Simulation summary

Formula & Space group & System & Functional & Lattice constant a [Å] & Lattice constant b [Å] & Lattice constant c [Å] & Mean distance from the doped site to its 2 nearest neighbours [Å] & Change in volume per atom [%] \\
\hline
CdMgBr2I2 & Pmm2 & Te substituting for Br (next to 2 Cd), 12.5% Te & PBE+D3(BJ) & 4.197 & 4.271 & 12.06 & 2.761 & 0.669 \\